First-principles data

With PBEsol at r²SCAN's lattice, we obtain for the (N_Si–Au_Si) defect complex in diamond cubic Si (Cs-symmetric defect, net charge +1) a mean N–Si distance over 3 neighbors of the defect N atom in a 64-site cell with one k-point of 1.865 Å.